{"formula": "double perovskite Cs2AgInF6", "sg": "Fm-3m, cubic", "case": "oxygen-for-fluorine substitution (OF), with 16.7% oxygen", "xc": "vdW-DF2", "calculated widest band gap in the vicinity of the Fermi level [eV]": 1.641, "calculated highest occupied to lowest unoccupied eigenvalue gap [eV]": 0.000}
{"formula": "In2PSb", "sg": "Pmn2_1, orthorhombic", "xc": "PET-OMat-S+D3(BJ) (machine-learned potential)", "atomic volume [Å3/atom]": 30}
{"formula": "nickel(II) selenide (NiSe)", "sg": "P4/nmm, tetragonal", "xc": "PET-OMat-S (machine-learned potential)", "remark": "doubtful: it includes the strain energy of another functional's geometry", "formation energy per atom [eV/atom]": -0.2, "lab value": "NiSe (phase not stated): formation enthalpy = -14.1 kcal/mol, or -0.306 eV/atom (298 K)"}
{"formula": "(10-10) Hf2TiCN2 surface", "sg": "P-3m1, trigonal", "case": "film 11.0 angstroms in thickness", "xc": "MS2", "vacuum work function [eV]": 3.7}